At the level of a mean-field microkinetic model on r²SCAN+rVV10//rev-vdW-DF2 (worse than guessing on published processes), thermal NiCp(NO)/NH3 ALD of Ni on Ni(111) (doses: 10 Pa for 2 s then 100 Pa for 10 s, with 5 s purges) (remark: this model missed its lab check; the model has no sink for the precursor's carbon, so any that stays limits growth; saturation is unsure, as dense layers rebuild the surface) shows a lowest temperature of the ALD window (scanned from 50 to 400 °C) of 400 °C.

At the level of a mean-field microkinetic model on rev-vdW-DF2 (worse than guessing on published processes), thermal ALD of TiN on N/Ti-terminated TiN(100) from TiCpCl3, then NH3, then H2 (doses: 10 Pa for 2 s then 100 Pa for 10 s then 100 Pa for 10 s, with 5 s purges) (remark: this model missed its lab check; the model lacks some of a nitride's states, so a lack of growth may be false; the model has no sink for the precursor's carbon, so any that stays limits growth; rests on which adsorbates are assumed to crowd each other; the precursor may go on decomposing, so the real window may end far lower; the film may be impure) shows a lowest temperature of the ALD window (scanned from 50 to 400 °C) of 400 °C.

According to a mean-field microkinetic model on optB88-vdW//rev-vdW-DF2 (worse than guessing on published processes), two-step (AB) thermal ALD of Ir on single-crystal Ir(111), A = Ir(CH2CHCH2)(CO)3, B = H2O (doses: 10 Pa for 2 s then 100 Pa for 10 s, with 5 s purges) (remark: this model missed its lab check; the model has no sink for the precursor's carbon, so any that stays limits growth; near this end, growth that counts as self-limited may still rise with the dose; near this end, the cycles swing, perhaps falsely, and their mean is taken) has a lowest temperature of the ALD window (scanned from 50 to 400 °C) of 225 °C.

At the level of a mean-field microkinetic model on optB88-vdW//rev-vdW-DF2 (worse than guessing on published processes), thermal ALD of Co on Co(0001) from Co(iPr-amd)2, then O2, then NH3 (doses: 10 Pa for 2 s then 100 Pa for 10 s then 100 Pa for 10 s, with 5 s purges, iPr-amd: N,N'-diisopropylacetamidinate) (remark: this model missed its lab check; the precursor already loosens a ligand as it lands; the model has no sink for the precursor's carbon, so any that stays limits growth; saturation is unsure, as dense layers rebuild the surface) shows a lowest temperature of the ALD window (scanned from 50 to 400 °C) of 275 °C.

According to a mean-field microkinetic model on rev-vdW-DF2 (worse than guessing on published processes), thermal ALD of Mo on Mo(111) using Mo(N(CH3)2)4 and H2O (doses: 10 Pa for 2 s then 100 Pa for 10 s, with 5 s purges) (remark: this model missed its lab check; the model has no sink for the precursor's carbon, so any that stays limits growth; saturation is unsure, as dense layers rebuild the surface; rests on which adsorbates are assumed to crowd each other; the precursor may go on decomposing, so the real window may end far lower; the film may be impure) has a lowest temperature of the ALD window (scanned from 50 to 400 °C) of 275 °C.